DFT results

the gas-phase reaction PH2(OiPr) → PH + iPrOH by ωB97M(2)//PBE0-D3(BJ) (remark: not checked against measurements) → reaction enthalpy at 298 K 221.6 kJ mol⁻¹
monoclinic HfO2 (P21/c), W on Hf's site, charge +1, spin 1/2, about C1 symmetry, nucleus: W with 7 O at 1.91 to 2.21 Å, part of the defect and with the most spin by DD-PBE0 on HSE06 geometries (remark: transition-metal guests' couplings missed their lab check; the orbital term is left out, and may be large; the isotropic part lacks core polarization) → b(¹⁸³W) (hyperfine tensor with A∥ = a + 2b) 37.4 MHz
AlN(0001), with NH2 on three in four of the top Al atoms and NH3 on the rest, reaction N-H* + Ru(acac)2(CO)2 → N-Ru(acac)(CO)2* + Hacac (Ru(acac)2(CO)2 = bis(acetylacetonato)dicarbonylruthenium), 1.00 nm² cell by rev-vdW-DF2//r2SCAN+rVV10 (remark: not checked against measurements; the polar slab has an unscreened field) → ΔE$_r$ for forming the adsorbed products from the non-interacting reactants 0.61 eV, overall reaction energy, separated reactants to separated products 1.05 eV, reaction energy including product desorption, relative to the separated reactants, with the surface annealed -0.15 eV, E$_{des}$ of the gaseous product 0.44 eV
unsupported 6-cation-layer slab model of the brookite TiO$_2$ (001) surface, indexed with a = 9.2 Å, b = 5.4 Å, c = 5.1 Å, 2 × (O → NH) per 50 Å² on each surface by LDA on r2SCAN+rVV10 geometries (remark: not checked against measurements) → specific surface energy (mean of both faces, relative to the crystal and free NH3 and H2O at 0 K) 1.8 J m-2, ΔE$_{rxn}$ of the bare slab with NH$_3$, evolving H$_2$O, per O exchanged for NH (negative if exothermic) 0.796 eV
polar orthorhombic (Pca21) Hf0.5Zr0.5O2 with In on 3.12% of the cation sites and Ta on 3.12% of the cation sites, stress-free, one quasi-random Hf15Zr15InTaO64 cell, uniform polarization reversal through the tetragonal structure by r2SCAN+rVV10 (remark: not checked against measurements) → barrier height for polarization switching 61.4 meV per formula unit, energy difference between the reversed and initial states at fixed dopant positions -0.2 meV per formula unit, spontaneous polarisation along c, taken as half the switched charge 53.6 μC cm⁻²
gas-phase reaction Cu(hfac)2(C2H4) → Cu(hfac)2 + C2H4, hfac: hexafluoroacetylacetonato by PBE0-D3(BJ) (remark: this method missed its lab check; a ligand is only loosely held) → BDE at 298 K 26.2 kJ mol⁻¹, reaction entropy at 298 K and 1 bar 124 J/(mol K)
elemental silicon, $\mathrm{N_{i}}$–$\mathrm{C_{i}}$, charge -1, Cs symmetry, local vibrational mode: the 3rd highest of 6 by DFT (r2SCAN) → harmonic wavenumber ν̃ 805 cm⁻¹, vibrational wavenumber in the harmonic approximation using a cell with 64 sites and a single k point 812 cm⁻¹, vibrational frequency in the harmonic approximation with the defect's C labelled as ¹³C rather than ¹²C 783 cm⁻¹, harmonic wavenumber for ²⁸Si → ³⁰Si substitution at a site 1.77 Å from the N atom of the defect 800 cm⁻¹
amorphous In-Ga-O with In:Ga = 1:1, In atom (neighbours O at 2.04, 2.07, 2.08 and 2.10 Å; nearest metal Ga at 3.14 Å; 2.22 Å from the defect) at an O vacancy (charge +2; the missing O was bonded to 2 In and 1 Ga; nearest metals In at 2.2 Å, In at 2.4 Å, Ga at 2.8 Å, Ga at 3.1 Å and Ga at 3.4 Å) by HSE06 on r2SCAN geometries (remark: such values missed their lab check, which had only other elements; a learned potential made the glass; includes a lasting rearrangement of the glass) → ¹¹⁵In NQCC (C_Q) 414 MHz, η$_Q$ 0.12